Simulation summary

Task: estimate the r2SCAN result for Ta3CuO8 in P21/c.
Answer: density 8.44 g/cm³, energy above competing phases 18 meV/atom and cohesive energy 6.96 eV/atom

Q: What does r2SCAN give for Al4CO4 in Cmc21?
A: The density is 2.74 g/cm³, the energy above competing phases is -2 meV/atom and the cohesive energy is 6.21 eV/atom.

Task: estimate the r²SCAN+rVV10 result for HfZr2TiO8 in P21.
Answer: density 6.66 g/cm³, energy above competing phases 34 meV/atom and cohesive energy 7.54 eV/atom

Q: What does r²SCAN+rVV10 give for Co2AlGe2 in P2/m?
A: The density is 7.38 g/cm³, the energy above competing phases is 57 meV/atom, the cohesive energy is 4.58 eV/atom and the states at Fermi level is 0.29 per eV per atom.

Task: estimate the r²SCAN+rVV10 result for zincblende CoN.
Answer: density 6.36 g/cm³, energy above competing phases 89 meV/atom, cohesive energy 4.83 eV/atom and states at Fermi level 0.47 per eV per atom

When MnB2 (hexagonal, P6/mmm) is measured, the density is 5.3 g/cm³ (298 K).
Task: estimate the r2SCAN result for ReB2-type MnB2 in P63/mmc.
Answer: density 5.53 g/cm³, energy above competing phases 107 meV/atom, cohesive energy 5.44 eV/atom and states at Fermi level 0.23 per eV per atom

Q: What does LDA give for Ti4AlN5 in R-3m?
A: The density is 5.38 g/cm³, the energy above competing phases is 42 meV/atom and the states at Fermi level is 0.31 per eV per atom.

Task: estimate the r2SCAN result for Zr2Hf14C9 in P3m1.
Answer: density 11.75 g/cm³, energy above competing phases 42 meV/atom, cohesive energy 7.60 eV/atom and states at Fermi level 0.47 per eV per atom